TiSiO₄ (titanium orthosilicate) [Cmmm]
functional: r²SCAN
formation energy: -3.0 eV per atom

Cu₆ZnAl₃ [P3m1]
functional: r²SCAN
formation energy: 0.0 eV per atom